First-principles data

HfZr2NbN4(110) surface (P4/mmm), 6.7 Å thick by DFT-r2SCAN => density of electronic states g(E) within roughly 0.2 eV on either side of the Fermi level 0.417 states/eV per atom
Nb2Mo3(0001) surface (R-3m), 9.2 Å thick by HSEsol => density of electronic states g(E) within roughly 0.2 eV on either side of the Fermi level 0.843 states/eV per atom
BaAu2SnSb(100) surface (I-4m2), 4.7 Å thick by r²SCAN+D3(BJ)-ATM => density of electronic states g(E) within roughly 0.2 eV on either side of the Fermi level 0.548 states/eV per atom
HfCuSi2, film with its surfaces parallel to the (100) planes, thickness: approx. 7 Å by DFT-HSE06 => density of electronic states g(E) within roughly 0.2 eV on either side of the Fermi level 0.423 states/eV per atom
Ta3TiC4(11-20) surface (R-3m), 4.7 Å thick by DFT-PBEsol => density of electronic states g(E) within roughly 0.2 eV on either side of the Fermi level 0.630 states/eV per atom
Ti4Nb4Rh(100) surface (I4/mmm), 9.6 Å thick by DFT-r2SCAN => density of electronic states g(E) within roughly 0.2 eV on either side of the Fermi level 1.067 states/eV per atom
Ti3MoC3 (Cmcm), (001) surface, 4.3 Å film by DFT-r2SCAN (remark: doubtful) => density of electronic states g(E) within roughly 0.2 eV on either side of the Fermi level 0.168 states/eV per atom
L12 PtNi3 (Pm-3m) by DFT-r2SCAN => density of electronic states g(E) within roughly 0.2 eV on either side of the Fermi level 1.227 states/eV per atom, mean Fermi speed 2.989 10⁵ m/s, spin polarization near the Fermi level -74.65 %, maximum spin magnetic moment on a single atom 0.879 μ_B, μ_orb of the most magnetic element 0.035 μ_B
TiNi2Ga(110) surface (P4/mmm), 4.3 Å thick by DFT-PBEsol => density of electronic states g(E) within roughly 0.2 eV on either side of the Fermi level 0.741 states/eV per atom
CaPdPtGe2(100) surface (P4/nmm), 6.5 Å thick by DFT (LDA) (remark: doubtful) => density of electronic states g(E) within roughly 0.2 eV on either side of the Fermi level 0.577 states/eV per atom
CaPt2GaSi(100) surface (P4/nmm), 6.2 Å thick by r²SCAN+D3(BJ)-ATM => density of electronic states g(E) within roughly 0.2 eV on either side of the Fermi level 0.398 states/eV per atom
Sn2HgBi2 (P-1) by DFT-PBEsol => density of electronic states g(E) within roughly 0.2 eV on either side of the Fermi level 0.480 states/eV per atom
CuAl4 (R-3m) by HISS => density of electronic states g(E) within roughly 0.2 eV on either side of the Fermi level 0.283 states/eV per atom
TiVN(11-20) surface (P3m1), 4.3 Å thick by DFT-HSE06 => density of electronic states g(E) within roughly 0.2 eV on either side of the Fermi level 0.480 states/eV per atom
TaNbN (P-3m1), (10-10) surface, 10.7 Å film by DFT-HSE06 => density of electronic states g(E) within roughly 0.2 eV on either side of the Fermi level 0.504 states/eV per atom
Sc2Cr2CSi2 (C2/m) by DFT-PBEsol => density of electronic states g(E) within roughly 0.2 eV on either side of the Fermi level 0.382 states/eV per atom
Mg2Y(001) surface (I4_1/amd), 20.6 Å thick by DFT (LDA) => density of electronic states g(E) within roughly 0.2 eV on either side of the Fermi level 1.173 states/eV per atom
EuCo2P2(101) surface (I4/mmm), 10.6 Å thick by DFT-PBEsol => density of electronic states g(E) within roughly 0.2 eV on either side of the Fermi level 1.247 states/eV per atom, spin polarization near the Fermi level 57.69 %, maximum spin magnetic moment on a single atom 6.648 μ_B
La3PtCu(010) surface (C2/m), 8.1 Å thick by optB88-vdW => density of electronic states g(E) within roughly 0.2 eV on either side of the Fermi level 1.022 states/eV per atom
CaVGe3(10-10) surface (P6_3/mmc), 10.6 Å thick by DFT-r2SCAN => density of electronic states g(E) within roughly 0.2 eV on either side of the Fermi level 0.297 states/eV per atom
Ir2CoAl4(0001) surface (R-3m), 19.9 Å thick by DFT-PBEsol => density of electronic states g(E) within roughly 0.2 eV on either side of the Fermi level 0.515 states/eV per atom
ZrCr2Al4(101) surface (I4/mmm), 3.9 Å thick by DFT-r2SCAN => density of electronic states g(E) within roughly 0.2 eV on either side of the Fermi level 0.566 states/eV per atom
MoIr3Al2 (P4/mmm), (101) surface, 13.8 Å film by MS-B86bl => density of electronic states g(E) within roughly 0.2 eV on either side of the Fermi level 0.375 states/eV per atom
YScPd4Sn2 (R-3m) by OFR2 => density of electronic states g(E) within roughly 0.2 eV on either side of the Fermi level 0.491 states/eV per atom
TiNb4Ge3(101) surface (I4/mcm), 4.5 Å thick by DFT-r2SCAN => density of electronic states g(E) within roughly 0.2 eV on either side of the Fermi level 0.830 states/eV per atom
Ni2InSn2, (100) film, about 9 Å thick ({100} on the underlying tetragonal axes), with Sb for the outermost Sn by HISS+SOC (remark: doubtful) => density of electronic states g(E) within roughly 0.2 eV on either side of the Fermi level 0.383 states/eV per atom
Ag8In(001) surface (I4/mmm), 4.1 Å thick by DFT-PBEsol (remark: doubtful) => density of electronic states g(E) within roughly 0.2 eV on either side of the Fermi level 0.382 states/eV per atom
Y3Au4Ga2(010) surface (C2/m), 6.8 Å thick by DFT-PBEsol => density of electronic states g(E) within roughly 0.2 eV on either side of the Fermi level 0.588 states/eV per atom
Ni5As(110) surface (C2/m), 4.1 Å thick by DFT-r2SCAN => density of electronic states g(E) within roughly 0.2 eV on either side of the Fermi level 1.821 states/eV per atom
BaBi3(311) surface (Pm-3m), 6.1 Å thick by DFT-PBEsol => density of electronic states g(E) within roughly 0.2 eV on either side of the Fermi level 0.539 states/eV per atom
MgY3Ir2RhZn2(010) surface (Amm2), 12.3 Å thick by DFT-HSE06 => density of electronic states g(E) within roughly 0.2 eV on either side of the Fermi level 0.262 states/eV per atom
Ni3Sn-type UPt3(0001) surface, 9.9 Å thick by DFT-r2SCAN (remark: doubtful: the cell isn't fully relaxed) => density of electronic states g(E) within roughly 0.2 eV on either side of the Fermi level 0.848 states/eV per atom, spin polarization near the Fermi level 73.19 %, maximum spin magnetic moment on a single atom 1.968 μ_B